{"compound": "Sb in place of one Ti atom 2.8 Å below the Si/Ti-terminated C54-TiSi2(131) surface", "system": "axes a < b < c, Sb relaxes off the site", "method": "rev-vdW-DF2", "remark": "a host atom moved far off its site", "height of Sb relative to the top atomic plane of the clean surface [angstrom]": -2.26, "distance of Sb from the ideal lattice position [angstrom]": 0.96, "closest antimony–silicon contact distance [angstrom]": 2.58, "closest antimony–titanium contact distance [angstrom]": 2.82, "Bader net atomic charge Q(Sb) [e]": -0.10, "maximal displacement magnitude among host atoms [angstrom]": 1.21}